| Crystal | Space group | System | Theory | Result | experimental value |
|---|---|---|---|---|---|
| Mg7ZnSn4 | P-43m | - | DFT-PBEsol | Poisson's ratio ν_H in the Hill approximation 0.286; isotropic aggregate V_P 4.345 km/s; S-wave velocity of the polycrystalline material 2.379 km/s; Debye temperature derived from elastic moduli 270.1 K | - |
| Ni₂PtMo | Pmm2 | - | DFT-PBEsol | Poisson's ratio ν_H in the Hill approximation 0.352; isotropic aggregate V_P 5.342 km/s; S-wave velocity of the polycrystalline material 2.551 km/s; Debye temperature derived from elastic moduli 366.1 K | - |
| Au7Cu | Fm-3m | - | vdW-DF3-opt1 | Poisson's ratio ν_H in the Hill approximation 0.415; isotropic aggregate V_P 3.369 km/s; S-wave velocity of the polycrystalline material 1.286 km/s; Debye temperature derived from elastic moduli 169.9 K | - |
| fluorite CaF₂ | - | starting from the Immm structure | PET-OMAD-S (machine-learned potential) | Poisson's ratio ν_H in the Hill approximation 0.277; isotropic aggregate V_P 6.567 km/s; S-wave velocity of the polycrystalline material 3.649 km/s; Debye temperature derived from elastic moduli 511.2 K | Poisson's ratio 0.29 (cubic, polycrystal, 293 K), longitudinal speed of sound 6.667 km/s (fluorite, 298 K, Hill average of single-crystal constants, pulse ultrasonic), transverse speed of sound 3.659 km/s (fluorite, 298 K, Hill average of single-crystal constants, pulse ultrasonic), Debye temperature 474 K (from Debye-type fit to thermal expansion) |
| MoWSiN | Pmm2 | - | DFT-PBEsol | Poisson's ratio ν_H in the Hill approximation 0.336; isotropic aggregate V_P 6.148 km/s; S-wave velocity of the polycrystalline material 3.053 km/s; Debye temperature derived from elastic moduli 438.5 K | - |
| In₂Zr₆N | Fm3̄m | - | DFT-PBEsol | Poisson's ratio ν_H in the Hill approximation 0.402 | - |
| Cu₃HfS₄ | P4̄3m | - | DFT-PBEsol | Poisson's ratio ν_H in the Hill approximation 0.281; isotropic aggregate V_P 3.514 km/s; S-wave velocity of the polycrystalline material 1.941 km/s; Debye temperature derived from elastic moduli 235.9 K | - |
| FeSi-type CrSi | - | - | DFT-PBEsol | Poisson's ratio ν_H in the Hill approximation 0.246; isotropic aggregate V_P 8.435 km/s; S-wave velocity of the polycrystalline material 4.893 km/s; Debye temperature derived from elastic moduli 711.0 K | - |
| TiSiO4 | F-43m | - | DFT-PBEsol | Poisson's ratio ν_H in the Hill approximation 0.397; isotropic aggregate V_P 8.938 km/s; S-wave velocity of the polycrystalline material 3.695 km/s; Debye temperature derived from elastic moduli 454.0 K | - |
| RhAsSe | P2₁3 | - | DFT-PBEsol | Poisson's ratio ν_H in the Hill approximation 0.255; isotropic aggregate V_P 5.753 km/s; S-wave velocity of the polycrystalline material 3.300 km/s; Debye temperature derived from elastic moduli 421.8 K | - |
| B2 RuGa | Pm-3m | - | PET-OMAD-S (machine-learned potential) | Poisson's ratio ν_H in the Hill approximation 0.310; isotropic aggregate V_P 5.537 km/s; S-wave velocity of the polycrystalline material 2.903 km/s; Debye temperature derived from elastic moduli 407.6 K | - |
| Sr2AlVO6 | Fm-3m | - | DFT-PBEsol | Poisson's ratio ν_H in the Hill approximation 0.236; isotropic aggregate V_P 8.034 km/s; S-wave velocity of the polycrystalline material 4.722 km/s; Debye temperature derived from elastic moduli 703.3 K | - |